Simulation summary

optB88-vdW gives monoclinic Y4Pb7Ge (space group Cm, monoclinic) (remark: doubtful: it includes the strain energy of another functional's geometry) an energy of mixing from YGe2 and YPb2 in the Cmcm structure of 36.11 meV/atom.